Computed values

Formula, Symmetry, Functional, Mean absorption cross section per unit volume of a small sphere in water at wavelengths from 400 to 700 nm [μm² per μm³]
orthorhombic TiNiSi, Pnma, r2SCAN, 14.3